Calculations on ZrV2O6H2 (P-3m1) with LAK (remark: doubtful) yield a hole effective mass (harmonic mean over directions) of 2.304 m0.
With DFT (PBEsol), we obtain for B3GaP4 (P-43m) (remark: doubtful: the gap is so narrow that the bands may be inverted) a hole effective mass (harmonic mean over directions) of 0.237 m0.
With rev-vdW-DF2, we obtain for alpha-GeSe (Pnma) (remark: doubtful) a hole effective mass (harmonic mean over directions) of 0.333 m0.
Calculations on H4K3Rb (Pm-3m) with TPSS yield a hole effective mass (harmonic mean over directions) of 1.145 m0.
Calculations on In2STe (Pmn21) with DFT (PBEsol) yield a hole effective mass (harmonic mean over directions) of 0.662 m0.
Calculations on I8MgPb3 (P2/m) with PBE+D3(BJ) yield a hole effective mass (harmonic mean over directions) of 1.020 m0.
With mBJ, we obtain for Ge3HfN8Sn4 (Pm) a hole effective mass (harmonic mean over directions) of 0.552 m0.
Calculations on Cl6NiTi (R3) with DFT (PBEsol) (remark: doubtful) yield a hole effective mass (harmonic mean over directions) of 3.457 m0.
Calculations on SSb2SeTe (R3m) with DFT (LDA) (remark: doubtful: the gap is so narrow that the bands may be inverted) yield a hole effective mass (harmonic mean over directions) of 0.126 m0.
Calculations on InScSe3 (P3m1) with DFT (LDA) yield a hole effective mass (harmonic mean over directions) of 0.365 m0.
Calculations on AlHf2O6Rb (P4/mmm) with mBJ yield a hole effective mass (harmonic mean over directions) of 2.946 m0.
Calculations on a free-standing 2D crystal of Sb4Se3Te3 (Pm) (2 layers) with r2SCAN+D4 (remark: doubtful) yield a hole effective mass (harmonic mean over directions) of 0.304 m0.
Calculations on Cd2F8MgZn (Immm) with DFT (PBE) (remark: doubtful) yield a hole effective mass (harmonic mean over directions) of 2.323 m0.
With PBE+D3(BJ), we obtain for S8Sn3Zr (P-3m1) a hole effective mass (harmonic mean over directions) of 0.450 m0.
Calculations on InO4ScZn (R3m) with DFT (r2SCAN) yield a hole effective mass (harmonic mean over directions) of 1.905 m0.
Calculations on Br2Cl3IPb2Rb2 (Pmm2) with DFT (PBEsol) yield a hole effective mass (harmonic mean over directions) of 0.208 m0 and an ω_max(Γ) of the simulation cell of 207.0 cm-1.
With DFT (PBEsol), we obtain for Al5P3Sb2 (I-4m2) a hole effective mass (harmonic mean over directions) of 0.259 m0, a G_VRH of 36.94 GPa, a VRH Young's modulus of 94.43 GPa, an elastic stiffness coefficient c11 of 129.6 GPa and an elastic stiffness coefficient c12 of 31.05 GPa.
Calculations on SiGeC14 (Imm2) with GLLB-SC yield a hole effective mass (harmonic mean over directions) of 0.478 m0.
Calculations on Br6Cd2CsRb (Fm-3m) with DFT (PBEsol) (remark: doubtful) yield a hole effective mass (harmonic mean over directions) of 0.469 m0.
With DFT (LDA), we obtain for Cl5Cs2FSi (I4mm) (remark: doubtful) a hole effective mass (harmonic mean over directions) of 1.448 m0.
Calculations on Al3GaSSeTe2 (P3m1) with DFT (LDA) yield a hole effective mass (harmonic mean over directions) of 0.278 m0.
With DFT (r2SCAN), we obtain for PdPt3Sb4Sc4 (P-43m) a hole effective mass (harmonic mean over directions) of 0.232 m0, a G_VRH of 57.81 GPa, a VRH Young's modulus of 149.4 GPa, an ω_max(Γ) of the simulation cell of 254.1 cm-1, an excess enthalpy over a mechanical mixture of F-43m ScPdSb and F-43m ScPtSb of 1.759 meV/atom and a VRH Poisson's ratio of 0.292.
With DFT (PBE), we obtain for CdF6HgRb2 (Fm-3m) (remark: doubtful) a hole effective mass (harmonic mean over directions) of 0.949 m0.
With DFT (LDA), we obtain for Br4CsKPd (Pmmm) (remark: doubtful) a hole effective mass (harmonic mean over directions) of 3.164 m0.